Simulation summary

According to HSE06-D3//r²SCAN+rVV10, SiMeCl3 adsorbed on bare Ge(100), with buckled dimers (p(2×2)) (coverage 0.78 per nm², reacted: split into SiCH3Cl2 (on Ge) and Cl (on Ge), 1 Si-Cl bond opened) (remark: the same calculation in r2SCAN+rVV10 missed its lab check; other products may be lower) has a reactive adsorption energy from the gas (negative if exothermic) of -1.91 eV.

At the rev-vdW-DF2//r²SCAN+rVV10 level, adsorbed Cl$_2$ on a bare monoclinic ZrO$_2$ ($\bar{1}$11) surface (coverage 0.75 per nm², reacted: split into Cl (on O) and Cl (on Zr), 1 Cl-Cl bond opened) (remark: not checked against measurements; other products may be lower) shows a reactive adsorption energy from the gas (negative if exothermic) of -1.22 eV.

At the HSE06-D3//r²SCAN+rVV10 level, adsorbed F$_2$ on TMS-capped α-cristobalite SiO$_2$(101), 2.4 O-TMS/nm² and 2.4 OH/nm² (coverage 0.61 per nm², reacted: split into F (on Si) and CH3F (with CH3 from the surface, unbound), 1 F-F bond opened) (remark: not checked against measurements; one of several forms of this termination; other products may be lower) shows a reactive adsorption energy from the gas (negative if exothermic) of -6.58 eV.

According to r²SCAN+rVV10, SiHCl$_3$ on the Si(100)-(2×1):F surface, one F on every dimer atom (coverage 0.85 per nm², reacted: split into SiHFCl2 (with F from the surface, unbound) and Cl (on Si), 1 Si-Cl bond opened) (remark: not checked against measurements; other products may be lower) has a reactive adsorption energy from the gas (negative if exothermic) of -0.72 eV.

According to ωB97M-V//r²SCAN+rVV10, O/β-Si$_3$N$_4$(10$\bar{1}$0) (4.5 NH$_2$ nm⁻², 4.5 NH nm⁻²) (coverage 0.76 per nm², reacted: NOH2 (with NH2 from the surface, on Si)) (remark: not checked against measurements; other products may be lower) has a reactive adsorption energy from the gas (negative if exothermic) of -3.39 eV.

At the vdW-DF2 level, GaCl$_3$ on unpassivated, bare Rh(111) (coverage 1.01 per nm², reacted: split into GaCl (on Rh) and 2 × Cl (on Rh), 2 Ga-Cl bonds opened) (remark: the same calculation in r2SCAN+rVV10 missed its lab check; counts from the monomer, though the vapour can be largely dimers; other products may be lower) shows a reactive adsorption energy from the gas (negative if exothermic) of -2.38 eV.

At the vdW-DF2 level, Hf(OiPr)4 adsorbed on TiN(111), with a full layer of O in the places of the next N (coverage 0.68 per nm², reacted: split into HfC9H21O3 (on O) and C3H7O (on Ti), 1 Hf-O bond opened) (remark: not checked against measurements; an idealized termination; counts from the monomer, though the vapour can be largely dimers; other products may be lower) shows a reactive adsorption energy from the gas (negative if exothermic) of -3.08 eV.

According to rev-vdW-DF2, Cr(CO)6 adsorbed on bare Ir(111) (coverage 0.98 per nm², reacted: split into CrC4O4 (on Ir) and 2 × CO (on Ir), 2 Cr-C bonds opened) (remark: the same calculation in r2SCAN+rVV10 missed its lab check; other products may be lower) has a reactive adsorption energy from the gas (negative if exothermic) of -3.86 eV.

At the ωB97M-V//r²SCAN+rVV10 level, a substrate-free MoS$_2$ monolayer with sulfur vacancies on 1/16 of its top-face S sites and adsorbed H$_2$ (coverage 0.72 per nm², reacted: split into 2 × H (on Mo), 1 H-H bond opened) (remark: not checked against measurements; other products may be lower) shows a reactive adsorption energy from the gas (negative if exothermic) of -0.59 eV.

According to rev-vdW-DF2, B$_2$H$_6$ on a (2×1)-O overlayer at threefold hollows on Mo(110), θ_O = 1/2 ML (coverage 0.89 per nm², reacted: split into B2H5 (on Mo and O) and H (on Mo), 2 B-H bonds opened) (remark: not checked against measurements; other products may be lower) has a reactive adsorption energy from the gas (negative if exothermic) of -1.16 eV.

At the RPBE-D3//r²SCAN+rVV10 level, EtOH adsorbed on bare monoclinic HfO2(001) (coverage 0.95 per nm², reacted: split into C2H5O (on Hf) and H (on O), 1 O-H bond opened) (remark: the surface is metastable, as it has a lower form; other products may be lower) shows a reactive adsorption energy from the gas (negative if exothermic) of -2.14 eV.

According to r²SCAN+rVV10, H$_2$S on a (2×1)-O overlayer at threefold hollows on W(110), θ_O = 1/2 ML (coverage 0.88 per nm², reacted: split into SH (on W) and H (on W), 1 S-H bond opened) (remark: not checked against measurements; other products may be lower) has a reactive adsorption energy from the gas (negative if exothermic) of -2.11 eV.